HSE06 hybrid DFT run on cubic ZnTe, silicon on the tellurium site (Si_Te) finished: shortest Si–Zn separation, defect charge +1 = 2.40 Å, Si displacement from the ideal lattice site, charge state +1 = 0.18 Å